ωB97M-V/SMD//B3LYP-D4 with no outer waters run on [Sc(C₂O₄)(H₂O)₅]⁺(aq), capped trigonal prismatic, singlet, ligand bound by 2 carboxyl O; ligand, in any protonation state: oxalate finished: WBI(Sc–O_carboxyl) = 0.45, lowest Sc–O(H2O) WBI = 0.29, Sc–H₂O Wiberg bond order (highest value) = 0.36